Calculated properties

Formula, Space group, Functional, Result
orthorhombic Br1 I3 K2 Te1, Fmm2, HSE06, mean shortest distance from Br to any other atom 2.775 angstrom
monoclinic Br2 Cl4 H1 Os1, C2/m, HSE06+D3, mean shortest distance from Br to any other atom 1.696 angstrom; mean shortest distance from Cl to any other atom 2.270 angstrom